Computed values

| crystal | symmetry | method | density of electronic states g(E) within roughly 0.4 eV on either side of the Fermi level [states/eV per atom] |
|---|---|---|---|
| SrPdAuAsBi | P4/nmm | HSEsol | 0.339 |